Simulation summary

Ge3 Hf1 P1 Rh6 [P-6m2, #187] by r²SCAN -> n(Hf 5d) per atom summed over filled states 2.8, occupied Hf 5d band centre relative to EF -3.00 eV, n(Rh 4d) per atom summed over filled states 8.3, occupied Rh 4d band centre relative to EF -3.14 eV, n(Ge 4s) per atom summed over filled states 1.3, occupied Ge 4s band centre relative to EF -9.83 eV
Cu1 La1 Si2 Zn1 [I-4m2, #119] by r²SCAN -> n(Zn 3d) per atom summed over filled states 9.9, occupied Zn 3d band centre relative to EF -8.25 eV, n(Si 3p) per atom summed over filled states 3.3, occupied Si 3p band centre relative to EF -3.63 eV
Mg1 O20 V8 [Pm, #6] by r²SCAN+U+rVV10 -> n(V 3d) per atom summed over filled states 2.9, occupied V 3d band centre relative to EF -5.19 eV, n(O 2p) per atom summed over filled states 4.8, occupied O 2p band centre relative to EF -4.55 eV
O12 W4 Y1 [Fmmm, #69] by r²SCAN+U -> n(Y 4d) per atom summed over filled states 1.1, occupied Y 4d band centre relative to EF -5.86 eV, n(W 5d) per atom summed over filled states 3.2, occupied W 5d band centre relative to EF -6.12 eV, n(O 2p) per atom summed over filled states 4.9, occupied O 2p band centre relative to EF -5.34 eV
Ba3 Cd1 S9 U2 [P-3m1, #164] by r²SCAN+rVV10 -> n(Ba 5p) per atom summed over filled states 6.0, normalized first moment of the occupied Ba 5p projected density of states about the VBM -13.19 eV, n(Cd 4d) per atom summed over filled states 10, normalized first moment of the occupied Cd 4d projected density of states about the VBM -7.96 eV, n(U 6d) per atom summed over filled states 2.9, n(U 5f) per atom summed over filled states 2.9
C26H40O2 [P-1] by r²SCAN+rVV10 -> n(C 2p) per atom summed over filled states 3.0, normalized first moment of the occupied C 2p projected density of states about the VBM -5.02 eV, n(H 1s) per atom summed over filled states 0.7, normalized first moment of the occupied H 1s projected density of states about the VBM -5.34 eV, n(O 2p) per atom summed over filled states 4.3, normalized first moment of the occupied O 2p projected density of states about the VBM -5.08 eV
BaCrF5 [C2/c] by r²SCAN+U -> n(Ba 5p) per atom summed over filled states 5.9, normalized first moment of the occupied Ba 5p projected density of states about the VBM -10.40 eV, n(Cr 3d) per atom summed over filled states 3.8, normalized first moment of the occupied Cr 3d projected density of states about the VBM -2.14 eV, n(F 2p) per atom summed over filled states 5.7, normalized first moment of the occupied F 2p projected density of states about the VBM -3.45 eV
Ga3Sn [I4/mmm] by r²SCAN -> n(Ga 4s) per atom summed over filled states 1.4, occupied Ga 4s band centre relative to EF -5.07 eV, n(Ga 4p) per atom summed over filled states 1.7, occupied Ga 4p band centre relative to EF -4.19 eV, n(Sn 5s) per atom summed over filled states 1.4, occupied Sn 5s band centre relative to EF -6.61 eV
Ga1 Mg1 S4 Y1 [Imma, #74] by r²SCAN -> n(Y 4d) per atom summed over filled states 1.8, n(Ga 4s) per atom summed over filled states 0.9, normalized first moment of the occupied Ga 4s projected density of states about the VBM -7.52 eV, n(Ga 4p) per atom summed over filled states 1.6, n(S 3p) per atom summed over filled states 4.9, normalized first moment of the occupied S 3p projected density of states about the VBM -1.94 eV
Ag3 Ge1 Te6 Y2 [C2/m, #12] by r²SCAN+rVV10 -> n(Te 5s) per atom summed over filled states 1.8, occupied Te 5s band centre relative to EF -10.96 eV, n(Te 5p) per atom summed over filled states 4.6, occupied Te 5p band centre relative to EF -2.41 eV
Cu5 Ge2 S7 [C2, #5] by r²SCAN -> n(Cu 3d) per atom summed over filled states 9.7, occupied Cu 3d band centre relative to EF -2.14 eV, n(Ge 4s) per atom summed over filled states 1.3, occupied Ge 4s band centre relative to EF -10.62 eV, n(Ge 4p) per atom summed over filled states 2.2, n(S 3p) per atom summed over filled states 4.7
Cl7 Ga3 [Pna2_1, #33] by r²SCAN+rVV10 -> n(Ga 4s) per atom summed over filled states 1.2, normalized first moment of the occupied Ga 4s projected density of states about the VBM -4.53 eV, n(Ga 4p) per atom summed over filled states 1.2, n(Cl 3p) per atom summed over filled states 5.4, normalized first moment of the occupied Cl 3p projected density of states about the VBM -2.05 eV
Ba4 Bi3 O12 Sr1 [Im-3m, #229] by r²SCAN -> n(Ba 5p) per atom summed over filled states 5.9, occupied Ba 5p band centre relative to EF -13.09 eV, n(Bi 6s) per atom summed over filled states 1.1, occupied Bi 6s band centre relative to EF -10.13 eV, n(Bi 6p) per atom summed over filled states 1.1, occupied Bi 6p band centre relative to EF -5.55 eV
K2 O15 Si6 Ti1 [P-1, #2] by r²SCAN -> n(O 2p) per atom summed over filled states 5.2, normalized first moment of the occupied O 2p projected density of states about the VBM -2.89 eV
Ni15 Sb4 Zr1 [P4/mmm, #123] by r²SCAN -> n(Zr 4d) per atom summed over filled states 3.2, occupied Zr 4d band centre relative to EF -3.31 eV, n(Ni 3d) per atom summed over filled states 8.9, occupied Ni 3d band centre relative to EF -2.09 eV, n(Sb 5s) per atom summed over filled states 1.6, occupied Sb 5s band centre relative to EF -11.12 eV
Cu1 Rb3 Te2 [R-3c, #167] by r²SCAN+rVV10 -> n(Rb 4p) per atom summed over filled states 6.0, normalized first moment of the occupied Rb 4p projected density of states about the VBM -11.11 eV, n(Cu 3d) per atom summed over filled states 9.8, normalized first moment of the occupied Cu 3d projected density of states about the VBM -1.24 eV, n(Te 5s) per atom summed over filled states 1.8, normalized first moment of the occupied Te 5s projected density of states about the VBM -9.53 eV
Ca6Au5Bi [Cmmm] by r²SCAN -> n(Au 5d) per atom summed over filled states 9.9, occupied Au 5d band centre relative to EF -4.58 eV, n(Bi 6s) per atom summed over filled states 1.8, occupied Bi 6s band centre relative to EF -11.06 eV, n(Bi 6p) per atom summed over filled states 4.8, occupied Bi 6p band centre relative to EF -2.27 eV
C3 In2 N6 [R-3c, #167] by r²SCAN -> n(In 5s) per atom summed over filled states 0.6, normalized first moment of the occupied In 5s projected density of states about the VBM -6.48 eV, n(In 5p) per atom summed over filled states 0.9, normalized first moment of the occupied In 5p projected density of states about the VBM -5.18 eV, n(C 2p) per atom summed over filled states 1.9, normalized first moment of the occupied C 2p projected density of states about the VBM -4.71 eV
Ba2(O2)F2 [C2/m] by r²SCAN -> n(Ba 5p) per atom summed over filled states 5.9, normalized first moment of the occupied Ba 5p projected density of states about the VBM -11.34 eV, n(O 2p) per atom summed over filled states 4.7, normalized first moment of the occupied O 2p projected density of states about the VBM -2.75 eV, n(F 2p) per atom summed over filled states 5.8, normalized first moment of the occupied F 2p projected density of states about the VBM -4.02 eV
Au2 Mn1 Pd3 [Cmmm, #65] by r²SCAN -> n(Mn 3d) per atom summed over filled states 5.4, occupied Mn 3d band centre relative to EF -3.13 eV, n(Pd 4d) per atom summed over filled states 9.4, occupied Pd 4d band centre relative to EF -2.41 eV, n(Au 5d) per atom summed over filled states 9.7, occupied Au 5d band centre relative to EF -4.31 eV
MgSb [Pnma] by r²SCAN+rVV10 -> n(Sb 5s) per atom summed over filled states 1.8, occupied Sb 5s band centre relative to EF -9.26 eV, n(Sb 5p) per atom summed over filled states 4.3, occupied Sb 5p band centre relative to EF -2.51 eV
Ni2B [C2/m] by r²SCAN -> n(Ni 3d) per atom summed over filled states 8.8, occupied Ni 3d band centre relative to EF -2.34 eV, n(B 2p) per atom summed over filled states 2.8, occupied B 2p band centre relative to EF -5.30 eV
Ga2 In1 S6 Y1 [C2/c, #15] by r²SCAN -> n(Ga 4p) per atom summed over filled states 1.6, n(S 3p) per atom summed over filled states 4.7, normalized first moment of the occupied S 3p projected density of states about the VBM -2.22 eV
K3 Po2 Se2 Ta1 [Fmm2, #42] by r²SCAN+rVV10 -> n(K 3p) per atom summed over filled states 6.0, normalized first moment of the occupied K 3p projected density of states about the VBM -13.90 eV, n(Ta 5d) per atom summed over filled states 3.7, n(Po 6p) per atom summed over filled states 4.8, normalized first moment of the occupied Po 6p projected density of states about the VBM -1.37 eV, n(Se 4p) per atom summed over filled states 4.7